[r²SCAN, for the best-conducting or the mean polarisation] N1 O32 W12 [Amm2], wavelength: 555, thickness: 200: energy of the lowest plasmon for the best-conducting or the mean polarisation = 1.77 eV
[r²SCAN, for the best-conducting or the mean polarisation] Ag3 Ga1 In8 [I4/mmm]: energy of the lowest plasmon for the best-conducting or the mean polarisation = 10.64 eV
[r²SCAN, for the best-conducting or the mean polarisation] Au3 Cs2 [Immm] (remark: above a zero of ε1 at 1.15 eV that is too damped to count): energy of the lowest plasmon for the best-conducting or the mean polarisation = 14.20 eV
[r²SCAN, for the best-conducting or the mean polarisation] P2 S1 Y4 [R3̄m] (remark: above a zero of ε1 at 1.15 eV that is too damped to count): energy of the lowest plasmon for the best-conducting or the mean polarisation = 15.91 eV
[r²SCAN, for the best-conducting or the mean polarisation] Bi2 Ca11 O11 [C2/m]: energy of the lowest plasmon for the best-conducting or the mean polarisation = 2.52 eV
[r²SCAN, for the best-conducting or the mean polarisation] Sr4LaIr [I4/m] (remark: above a zero of ε1 at 0.50 eV that is too damped to count): energy of the lowest plasmon for the best-conducting or the mean polarisation = 9.22 eV
[r²SCAN, for the best-conducting or the mean polarisation] Ag3 Ba1 Se3 [Cmcm]: energy of the lowest plasmon for the best-conducting or the mean polarisation = 1.50 eV
[r²SCAN+rVV10, for the best-conducting or the mean polarisation] MgHf4S8 [F-43m]: energy of the lowest plasmon for the best-conducting or the mean polarisation = 1.33 eV